Simulation summary

| compound | symmetry | system | method | remark | result | lab value |
|---|---|---|---|---|---|---|
| Li5SrMgBi2Sb | R3m, #160 | - | r2SCAN's bands fitted to HSE06's (with spin-orbit coupling) | - | band gap of the bands used, in HSE06 with spin-orbit coupling 0.32 eV | - |
| ZrNH | P-62m, #189 | - | r²SCAN | - | density 6.48 g/cm³; energy above competing phases -60 meV/atom; cohesive energy 5.63 eV/atom | - |
| C14H3F4 | P-6, #174 | compare: mixture | GGA-PBEsol | - | volume in PBEsol 10.04 Å³ per atom; formation energy in PBEsol -0.536 eV per atom | - |
| magnesium vanadium boride MgV2B6 | P6/mmm, #191 | spin-orbit: if heavy | phonons alone in r2SCAN, at 300 K | - | phonon-limited resistivity at 300 K in r2SCAN, with any correction for spin-orbit coupling 19.56 μΩ cm; mean free path of electrons at 300 K in r2SCAN, with any correction for spin-orbit coupling 6.6 nm | - |
| Hf2Ti2N5 | Cmcm | double counting: following, bands: r2scan, kelvin: 600, wavelength: 5000 | r2SCAN+DMFT at 600 K with no U on the anions, paramagnetic, from the conductivity under 0.5 eV | - | plasma energy of the conductivity under 0.5 eV by DMFT 2.90 eV | - |
| ordered AuIn0.5Al0.5Te2 | I222, #23 | - | HSE | - | theoretical band gap 1.60 eV | - |
| rubidium palladium hydride Rb6PdH2 | I4/mmm, #139 | - | r2SCAN+rVV10 | - | volume 48.8 Å³/atom | - |
| GaSiPN4 (0 1 1) surface | I2_12_12_1, #24 | - | r²SCAN | - | surface energy 2.22 J/m2 | - |
| MnTe | F-43m | - | r2SCAN+rVV10 | - | density 4.91 g/cm³; energy above competing phases 29 meV/atom; cohesive energy 3.52 eV/atom | MnTe (P63/mmc): cohesive energy 585 kJ/mol (heats of formation); MnTe (α, NiAs type, P63/mmc): density 6.08 g/cm³ (293 K, X-ray unit cell volume) |
| terbium iron chromium oxide Tb4FeCr3O12 | P2_1/c, #14 | - | r2SCAN+rVV10 | 4f moments left out | magnetic moment 0.00 μB/atom | - |
| Ni2HgAl3 | R-3m | - | r²SCAN | - | bulk modulus 114 GPa | - |
| strontium vanadium oxide SrV2O5 | Pmmn, #59 | - | r2SCAN+U | - | formation energy -2.81 eV/atom | - |
| zirconium molybdenum carbide ZrMoC2 | P6_3/mmc, #194 | - | r²SCAN | - | magnetic moment 0.00 μB/atom | - |
| cadmium telluride CdTe2 | Pnnm, #58 | temperature: 600, bands: hse06, carriers: holes, doping: 19 | strained cells' stresses (r2SCAN+rVV10) | - | longitudinal modulus, as AMSET was given it 61 GPa | - |
| Ni3CoO7 | P-1 | gap: HSE06, wavelength: 365, period: 100, width: 30, height: 150 | r2SCAN, with independent particles | - | film's refractive index n at 365 nm 2.38; film's extinction coefficient k at 365 nm 2.16 | - |
| YCo4Sn3Sb9 | R3 | - | r2SCAN+rVV10 | - | shear modulus 53 GPa; Young's modulus 134 GPa | - |
| Sb4TeS5 | Pmn21 | carriers: electrons | HSE | - | electron mass in HSE06 without spin-orbit coupling, in the lightest direction 0.18 mₑ; electron mass in HSE06 without spin-orbit coupling, in the heaviest direction 7.56 mₑ; assured density-of-states mass of the electrons in HSE06 without spin-orbit coupling 1.88 mₑ; complexity factor of the electrons in HSE06 without spin-orbit coupling 7.9; assured complexity factor of the electrons in HSE06 without spin-orbit coupling 7.8; least vertical distance from the electrons' band to the next, near its edge, in HSE06 without spin-orbit coupling 0.00 eV | - |
| InSb2S4I | C2/m | - | HSE | - | theoretical least direct gap 1.54 eV; theoretical band gap with spin-orbit coupling 1.29 eV | - |
| YBeSi2 | Cmcm | - | r2SCAN+rVV10 | - | formation energy -0.47 eV/atom | - |
| MoBO3 | R-3c, #167 | - | HSE | - | theoretical least direct gap 3.29 eV; theoretical band gap with spin-orbit coupling 3.07 eV; density 5.16 g/cm³ | - |
| SiO(SeO3) | P2_1/c, #14 | - | r2SCAN+rVV10 | - | volume 14.0 Å³/atom | - |
| magnesium iridium boride MgIrB4 | Pbam, #55 | - | r²SCAN | - | formation energy -0.25 eV/atom | - |
| DyHg7 | I4/mmm | - | r²SCAN | - | density 13.66 g/cm³; energy above competing phases 24 meV/atom; states at Fermi level 0.44 per eV per atom | - |
| Cu3GeTa2NbO11 | C2/c, #15 | temperature: 300 | Boltzmann equation in the hybrid HSE06 | - | mean lattice thermal conductivity at 300 K by the Boltzmann equation in HSE06 2.25 W/(m K); mean width of the phonons, as a share of their frequency, in HSE06 at 300 K 4.3 %; share of the lattice thermal conductivity that is tunnelling between modes in HSE06 at 300 K 31 % | - |
| potassium iron disulfide (2 0 -1) surface | C2/m, #12 | - | r²SCAN | - | ionization potential 4.62 eV | - |
| cesium palladium hafnium telluride Cs2Pd3HfTe6 | R-3m, #166 | - | HSE | - | magnetic moment 0.00 μB/atom | - |
| LiMnF3 | R3c | - | r2SCAN+U with spin-orbit coupling | - | weak moment per magnetic atom 0.017 μB; canting angle 0.19 ° | - |
| Ag2ZnGeSe4 | I-4, #82 | temperature: 600, bands: hse06, carriers: electrons, doping: 19 | strained cells' stresses (r2SCAN) | - | longitudinal modulus, as AMSET was given it 76 GPa | - |
| titanium tantalum carbide Ti7Ta5C9 | Cm, #8 | - | r²SCAN | - | density 9.12 g/cm³; energy above competing phases 15 meV/atom; cohesive energy 7.61 eV/atom; states at Fermi level 0.137 per eV per atom | - |
| Be2AlPN4 | I-42m, #121 | temperature: 300 | Boltzmann equation in PET-MAD, on a structure that the potential relaxed and DFT didn't | - | mean lattice thermal conductivity at 300 K by the Boltzmann equation in a learned potential 122.13 W/(m K); lattice thermal conductivity in its best direction at 300 K by the Boltzmann equation in a learned potential 134.50 W/(m K); lattice thermal conductivity in its worst direction at 300 K by the Boltzmann equation in a learned potential 97.39 W/(m K); ratio of the best direction's lattice thermal conductivity to the worst's at 300 K by the Boltzmann equation in a learned potential 1.38; mean lattice thermal conductivity with one isotope of each element at 300 K by the Boltzmann equation in a learned potential 122.31 W/(m K); mean width of the phonons, as a share of their frequency, at 300 K by the Boltzmann equation in a learned potential 0.20 % | - |
| nickel palladium oxide NiPd3O4 | Pmna, #53 | temperature: 300 | r2SCAN+U | without scattering by spins | lattice thermal conductivity in its best direction at 300 K by the Boltzmann equation in r2SCAN+U 40.85 W/(m K); mean lattice thermal conductivity with one isotope of each element at 300 K by the Boltzmann equation in r2SCAN+U 38.44 W/(m K); lattice thermal conductivity along a at 300 K by the Boltzmann equation in r2SCAN+U 40.85 W/(m K); lattice thermal conductivity along b at 300 K by the Boltzmann equation in r2SCAN+U 30.76 W/(m K); lattice thermal conductivity along c at 300 K by the Boltzmann equation in r2SCAN+U 35.42 W/(m K) | - |
| MgHf2N2S2 | R-3m, #166 | - | rev-vdW-DF2 | - | density 7.43 g/cm³; energy above competing phases 8 meV/atom | - |